formula; space group; method; G [GPa]; Young modulus [GPa]
PdSnTi₆; Pm3̄, No. 200; r²SCAN; 61; 158
Mg₃Rh₃Sn; R3̄m, No. 166; r²SCAN; 68; 172
L10 FeNi; P4/mmm, No. 123; r²SCAN; 83; 219
Al₄CdP₄Se; R3m, No. 160; r²SCAN; 41; 106
ordered KBr₀.₅Cl₀.₅; R3̄m, No. 166; r²SCAN; 10; 24
ordered Mg₀.₈Zn₀.₂Se; R3m, No. 160; r2SCAN+rVV10; 19; 50
Ag₂S₃SeSnZn; Cm, No. 8; r2SCAN+rVV10; 16; 44
Zn2SiTe4; I-4; r2SCAN+rVV10; 24; 60
AlCr₃; Pm3̄n, No. 223; r²SCAN; 70; 166
La₂Te; I4/mmm, No. 139; r2SCAN+rVV10; 29; 74
Tm3Pd8Sb4; Fm-3m; r²SCAN; 33; 90
NbW₇; P4/mmm, No. 123; r²SCAN; 145; 376
CSi₃Ti₅; P6₃/mcm, No. 193; PBEsol; 124; 297
FKO₁₀Si₄Sr₂; P1̄, No. 2; r²SCAN; 36; 92
BaZn2O3; Cmc21; r²SCAN; 30; 83
ζ-Cu₁₀Sb₃; -; r²SCAN; 36; 98